First-principles data

At the hybrid DFT (HSE06) level, H interstitial in amorphous Ga-Sn-O (Ga:Sn = 1:1) (average over sites) (remark: a learned potential made the glass; not checked against measurements; some of its traps are shallow in r2SCAN, and may ionise in a larger cell) shows an energy as a hydroxyl beside two trapped electrons less that as a hydride (charge -1) of -1.16 eV.
According to DFT (r2SCAN), H interstitial in amorphous In-Ta-O (In:Ta = 5:1) (average over sites) (remark: a learned potential made the glass; not checked against measurements; some of its traps are shallow in r2SCAN, and may ionise in a larger cell) has an energy as a hydroxyl beside two trapped electrons less that as a hydride (charge -1) of -0.59 eV.
According to DD-PBE0, H interstitial in amorphous In-Sc-O (In:Sc = 5:1) (average over sites) (remark: a learned potential made the glass; not checked against measurements; some of its traps are shallow in r2SCAN, and may ionise in a larger cell) has an energy as a hydroxyl beside two trapped electrons less that as a hydride (charge -1) of -0.40 eV.
At the HSE06 (relaxed in HSE06) level, H interstitial in amorphous In-Sn-O (In:Sn = 5:1) (average over sites) (remark: a learned potential made the glass; not checked against measurements; some of its traps are shallow in r2SCAN, and may ionise in a larger cell) shows an energy as a hydroxyl beside two trapped electrons less that as a hydride (charge -1) of -0.60 eV.